InBiSe2 in Cm / DFT (PBEsol) / shear modulus (Hill average): 15.31 GPa / Young's modulus (Hill average): 40.12 GPa / Poisson's ratio (Hill average): 0.311 / longitudinal speed of sound in a polycrystal: 2.805 km/s / transverse speed of sound in a polycrystal: 1.470 km/s / elastic Debye temperature: 160.8 K